First-principles data

| Compound | Symmetry | Functional | Remark | Magnetic moment [μB per atom] |
|---|---|---|---|---|
| monoclinic ordered PdI0.5Br0.5Cl | Pc | r²SCAN+rVV10 | - | 0.00 |
| tetragonal K2NpO4 | I4/mmm | DFT (PBE) | - | 0.00 |
| monoclinic PbMnO3 | P2/c | r²SCAN+rVV10 | the magnetic order is undecided | 0.59 |
| trigonal Fe3Cl8 | P-3m1 | r²SCAN+rVV10 | the magnetic order is undecided | 0.00 |
| Cu2MgI4 | I-42m | r²SCAN+rVV10 | - | 0.00 |
| triclinic TlLa2Cl7 | P1 | HSE06 hybrid DFT | - | 0.00 |
| Sr3SnH2 | Cmcm | r²SCANh | - | 0.00 |
| orthorhombic Mn2VOF5 | Pmn21 | r²SCAN+U | the magnetic order is undecided | 0.22 |
| Tl5Ag9Te6 | P312 | DFT (PBE) | - | 0.00 |
| hexagonal LaRhP | P63/mmc | r2SCAN meta-GGA | - | 0.00 |
| LiLa2OsO6 | R-3 | r2SCAN meta-GGA | - | 0.00 |
| tetragonal Na4Ca4Al7F33 | I4/mmm | r2SCAN meta-GGA | - | 0.00 |
| monoclinic Mg(OH)2·H2O | P21 | r²SCAN+rVV10 | - | 0.00 |
| orthorhombic DyBO3 | Ama2 | r²SCAN+rVV10 | 4f moments left out | 0.00 |
| RaIn2Po4 | P4/nbm | r2SCAN meta-GGA | - | 0.00 |
| monoclinic ordered Rb0.5Na0.5MnO2 | C2/m | r²SCAN+U+rVV10 | - | 0.00 |
| hexagonal GdRhPb | P-62m | r2SCAN meta-GGA | - | 0.00 |
| KSrNbTcO6 | F-43m | r2SCAN meta-GGA | - | 0.00 |
| tetragonal NiCo2FeSe4 | I-42m | r2SCAN meta-GGA | - | 0.25 |
| cubic LiBeP | F-43m | HSE06 hybrid DFT | - | 0.00 |
| orthorhombic Li2CdSnS4 | Pmn21 | HSEsol | - | 0.00 |
| hexagonal Nb4SnB4S | P-6m2 | DFT (PBE) | - | 0.00 |
| K2FeN2 | I4/mmm | r2SCAN meta-GGA | - | 0.00 |
| Cs3Au3Bi2 | R-3m | r²SCAN+rVV10 | - | 0.00 |
| orthorhombic LiMnTaO4 | Imma | r²SCAN+U | - | 0.00 |
| eta-carbide W6Co6C | - | r2SCAN meta-GGA | the magnetic order is undecided | 0.74 |
| rhombohedral Ba2Cd9Zn8 | R-3m | r2SCAN meta-GGA | - | 0.00 |
| cubic NbTc2Ga | Fm-3m | r2SCAN meta-GGA | the magnetic order is undecided | 0.21 |
| hexagonal BaF2 | P63/mmc | r2SCAN meta-GGA | - | 0.00 |
| cubic Zr2CoOs | Fm-3m | r2SCAN meta-GGA | - | 0.28 |
| tetragonal Rb4Na2Pd3H6 | I4/mmm | r2SCAN meta-GGA | - | 0.00 |
| KNiCrF6 | P2/m | r²SCAN+U+rVV10 | the magnetic order is undecided | 0.11 |